Crystal	Space group	System	Method	Remark	Result
rhombohedral CoNi2Cu(11-20) slab	R-3m, no. 166	3.7 Å film	r2SCAN+rVV10	-	WF 4.3 eV
orthorhombic Ni2InSn2	Pmmn, no. 59	-	r2SCAN	-	ΔHf -0.1 eV atom⁻¹
monoclinic Ge11C	C2, no. 5	neutral native Ge interstitial, 24-atom cell, Ge-rich	r2SCAN	-	formation energy 1.7 eV
AgNCO	P21/m	Pd substituting for Ag, 1 in 8	r2SCAN+rVV10	-	total spin magnetic moment of the cell 1 μB; highest spin moment of any atom 0.621 μB
monoclinic Pb2FeBiO6(010) slab	C2/m, no. 12	5.7 Å film	r2SCAN	not the ground state	γ_surf 0.4 J/m^2
tetragonal ordered W0.5Mo0.5Si(110) slab	P4mm, no. 99	8.9 Å film	HSEsol	doubtful: it includes the strain energy of another functional's geometry	γ_surf 2.6 J/m^2
Sc2Zr2N3	-	film, in (001) orientation,, about 11 Å thick (on the ordered crystal's own axes), with Hf for the outermost Zr	mBEEF	-	average DOS within approximately ±0.2 eV of the Fermi level 0.484 states/eV per atom
monoclinic TiGeO4(001) slab	P2_1/c, no. 14	9.8 Å film	HSE06	-	E_vac − E_CBM 4.3 eV